DFT results

Sn3Sb (C222) | r2SCAN+rVV10 | Fermi-level density of states g(EF) in the presence of SOC 0.52 per eV per atom
TaCoNi2 (No. 59) | DFT-r2SCAN | Fermi-level density of states g(EF) in the presence of SOC 0.40 per eV per atom | atomisation energy per atom including spin-orbit effects 5.59 eV/atom
LaNi4Bi12 (No. 204) | r2SCAN+rVV10 | Fermi-level density of states g(EF) in the presence of SOC 0.60 per eV per atom
Y5BiTe4 (No. 139) | r2SCAN+rVV10 | Fermi-level density of states g(EF) in the presence of SOC 0.54 per eV per atom
GdPb3 (Pm-3m) | DFT-r2SCAN | Fermi-level density of states g(EF) in the presence of SOC 0.73 per eV per atom
LaIr4Si2 (P42/mnm) | DFT-r2SCAN | Fermi-level density of states g(EF) in the presence of SOC 0.43 per eV per atom | atomisation energy per atom including spin-orbit effects 6.32 eV/atom
CaCeI4 (P2/m) | r2SCAN+rVV10 | Fermi-level density of states g(EF) in the presence of SOC 0.46 per eV per atom
CoPt5 (No. 12) | DFT-r2SCAN | Fermi-level density of states g(EF) in the presence of SOC 0.78 per eV per atom | atomisation energy per atom including spin-orbit effects 5.14 eV/atom
Li3Ag2SnBr8 (No. 160) | r2SCAN+rVV10 | Fermi-level density of states g(EF) in the presence of SOC 0.18 per eV per atom
Y6SnP2Te3 (No. 12) | r2SCAN+rVV10 | Fermi-level density of states g(EF) in the presence of SOC 0.37 per eV per atom
CrTa4Te4 (No. 55) | r2SCAN+rVV10 | Fermi-level density of states g(EF) in the presence of SOC 0.31 per eV per atom
Ni2VSn (No. 12) | DFT-r2SCAN | Fermi-level density of states g(EF) in the presence of SOC 0.61 per eV per atom
La2Pd3AuZn4 (No. 115) | DFT-r2SCAN | Fermi-level density of states g(EF) in the presence of SOC 0.54 per eV per atom
CaAu2AlSi (I-4m2) | DFT-r2SCAN | Fermi-level density of states g(EF) in the presence of SOC 0.36 per eV per atom
HfTi2Ni2Pd2As4 (No. 6) | DFT-r2SCAN | Fermi-level density of states g(EF) in the presence of SOC 0.15 per eV per atom
Np2MnIr3 (R-3m) | DFT-r2SCAN | Fermi-level density of states g(EF) in the presence of SOC 1.15 per eV per atom